rev-vdW-DF2 with HSE06 band edges gives the point defect Au_i in stibnite diantimony trisulfide (Δμi = 0 for all elements, relative to the elemental phases) (remark: a lower state may be missing; not checked against measurements) a formation energy (EF = Eg/2) of 0.86 eV and a defect charge state q (EF at midgap) of 1 e.

rev-vdW-DF2 with HSE06 band edges gives the point defect Li_i in ordered Ga0.5Al0.5Sb [P-4m2] (ordered alloy, chemical potentials referenced to the elemental phases) (remark: a lower state may be missing; not checked against measurements) a formation energy (EF = Eg/2) of -0.40 eV and a defect charge state q (EF at midgap) of 1 e.

r²SCAN with HSE06 band edges predicts that the point defect Ti_Zn in ordered Mg0.125Zn0.875Se [F-43m] (at the 4b lattice site of an ordered alloy, with 4 selenium neighbours averaging 2.47 Å from the site, atoms exchanged with the pure elemental phases) (remark: not checked against measurements) has a formation energy (EF = Eg/2) of -0.18 eV and a defect charge state q (EF at midgap) of 1 e.

r²SCAN+rVV10 with HSE06 band edges predicts that the point defect Pt_i in Bi3SbTe6 [R-3m] (ordered alloy, chemical potentials referenced to the elemental phases) (remark: a lower state may be missing; not checked against measurements) has a formation energy (EF = Eg/2) of 0.78 eV and a defect charge state q (EF at midgap) of 0.00 e.

HSE predicts that the point defect Au_i in ordered InAs0.25P0.75 [P-43m] (ordered alloy, chemical potentials referenced to the elemental phases) (remark: a lower state may be missing; not checked against measurements) has a formation energy (EF = Eg/2) of 1.60 eV, a defect charge state q (EF at midgap) of 1 e and a defect formation energy ΔHD,q (q = +1, EF = EV) of 1.03 eV.

HSE predicts that the point defect Au_i in ordered Mg0.75Cd0.25Te [P-43m] (ordered alloy, chemical potentials referenced to the elemental phases) (remark: a lower state may be missing; not checked against measurements) has a formation energy (EF = Eg/2) of 1.03 eV, a defect charge state q (EF at midgap) of 1 e, a defect formation energy ΔHD,q (q = +1, EF = EV) of -0.35 eV and a defect formation energy ΔHD,q (q = -1, EF = EV) of 3.83 eV.

HSE predicts that the point defect Sc_In in wurtzite indium mononitride [P6_3mc] (Δμi = 0 for all elements, relative to the elemental phases) (remark: an unsure finite-size correction; a hybrid suits this metal reservoir poorly; not checked against measurements) has a formation energy (EF = Eg/2) of -3.68 eV, a defect charge state q (EF at midgap) of 0.00 e and a defect formation energy ΔHD,q (q = 0, EF = EV) of -3.68 eV.

rev-vdW-DF2 with HSE06 band edges gives the point defect K_i in YAl3N4 [Cm] (ordered alloy, chemical potentials referenced to the elemental phases) (remark: a lower state may be missing; not converged with the cell's size; not checked against measurements) a formation energy (EF = Eg/2) of 3.36 eV and a defect charge state q (EF at midgap) of 1 e.

HSE predicts that the point defect Mn_In in ordered In0.25Al0.75P [P-43m] (ordered alloy, chemical potentials referenced to the elemental phases) (remark: a hybrid suits this metal reservoir poorly; not checked against measurements) has a formation energy (EF = Eg/2) of -0.30 eV, a defect charge state q (EF at midgap) of -1 e, a defect formation energy ΔHD,q (q = +1, EF = EV) of 0.28 eV, a defect formation energy ΔHD,q (q = 0, EF = EV) of 0.44 eV and a defect formation energy ΔHD,q (q = -1, EF = EV) of 0.91 eV.

r²SCAN+rVV10 with HSE06 band edges gives the point defect In_Pb in rock-salt lead monoselenide (Δμi = 0 for all elements, relative to the elemental phases) (remark: not checked against measurements) a formation energy (EF = Eg/2) of 0.29 eV and a defect charge state q (EF at midgap) of 1 e.